## Cs1 Cu1 S1 (space group #63), (100) surface plane, t_film = 7.9 Å
optPBE-vdW results
remark: doubtful: it includes the strain energy of another functional's geometry
γ_surf: 0.4 J m-2

## Cd1 S3 Se3 Zn5 (space group #146), neutral Se-site vacancy, 24-atom supercell, elemental reference states
AM05 results
remark: doubtful: it includes the strain energy of another functional's geometry
E_f: 3.0 eV

## Mg1 O3 Pt1 (space group #161), (11-20) surface plane, t_film = 10.3 Å
DFT-PBEsol results
electron affinity (EA): 6.0 eV

## Al1 Au2 Ca1 Ga1 (space group #119)
DFT-PBEsol results
elastic stiffness coefficient c33: 132.1 GPa
elastic stiffness coefficient c44: 30.49 GPa
ν_H: 0.408

## A15 Nb3Si (space group Pm-3n), Cd substituting for Si, 1 in 8
DFT-r2SCAN results
ΔE_sub: 2.3 eV

## Fe1 Ni5 (space group #65), (010) surface plane, t_film = 5.2 Å
DFT-r2SCAN results
WF: 4.7 eV

## KAuO2 (space group Cmcm), (100) surface, 10.8 Å film
DFT-HSE06 results
ionization potential (IP): 4.8 eV

## Cd3 S4 Zn1 (space group #9), neutral H interstitial, 32-atom supercell, elemental reference states
MACE-MPA-0 (machine-learned potential) results
E_f: 1.1 eV

## Hf4 N5 Nb1 (space group #87), neutral Hf-site vacancy, 30-atom supercell
DFT-r2SCAN results
electronic density of states near the Fermi level (within about 0.4 eV): 0.257 states/eV per atom

## Ti4 W1 (space group #11)
DFT-r2SCAN results
electronic density of states near the Fermi level (within about 0.2 eV): 1.232 states/eV per atom

## Ag1 Al6 Ca1 (space group #123), Ge-on-Al substitution (4-fold site), 1 out of 24
DFT (LDA) results
electronic density of states near the Fermi level (within about 0.4 eV): 0.281 states/eV per atom

## La1 S1 Sb1 Zn1 (space group #166), Ca-on-La substitution, 1 out of 8
DFT-r2SCAN results
unit-cell edge length a: 4.582 Å
length of lattice vector c: 35.65 Å
mean distance between the dopant and its 4 nearest neighbours: 2.765 Å
relative variation of the volume per atom: 0.033 %

## C2 Ta1 Ti1 (space group #164), (10-10) surface plane, t_film = 3.6 Å
DFT-PBEsol results
γ_surf: 3.2 J m-2

## Mg3Cd5S6Se2 (space group Cm), neutral S vacancy (site 3 of 6), 32-atom cell, from the pure elements
DFT-HSE06 results
remark: doubtful: it includes the strain energy of another functional's geometry
E_f: 3.1 eV

## Mo1 Nb6 Sn1 (space group #200), As-on-Sn substitution, 1 out of 4
PBEsol+DMFT results
largest persistent d-electron local moment in the paramagnet: 0.090 Bohr magnetons
highest instantaneous on-site magnetic moment of the d electrons: 1.788 Bohr magnetons

## AgAlSiTe2Se2 (space group C2)
DFT-PBEsol results
average volume per atom: 27 Å3/atom

## Pt2 Rh3 Ru2 (space group #12)
DFT-HSE06 results
enthalpy of formation: 0.0 eV atom⁻¹

## AuSnBi (space group F-43m)
DFT-PBEsol results
bulk modulus K: 75 GPa

## As1 Cu3 Se4 (space group #31), neutral native Se interstitial, 32-atom supercell
r2SCAN+D3(BJ)-ATM results
electronic density of states near the Fermi level (within about 0.4 eV): 0.386 states/eV per atom

## Zr3TiTe12 (space group Cm)
PET-OMat-S (machine-learned potential) results
remark: doubtful: it includes the strain energy of another functional's geometry
ΔE_mix vs. P21/m ZrTe3 and P21/m TiTe3: 7.066 meV per atom

## TiV5W6 (space group Immm), (001) surface, 19.5 Å film
r2SCAN+SOC results
electronic density of states near the Fermi level (within about 0.2 eV): 0.972 states/eV per atom

## Ca1 H1 N1 Sr1 (space group #74)
DFT (LDA) results
bulk modulus K: 58 GPa

## Ag2 B1 Ga1 O4 (space group #82), (100) surface plane, t_film = 4.8 Å
HSE03 results
electron affinity (EA): 3.3 eV

## P1 Sn3 Te5 Y9 (space group #5), well-separated dopants
DFT-PBEsol results
remark: doubtful: the reference from which the result counts may be unsound
E_int of the pair (< 0 for attraction): 0.023 eV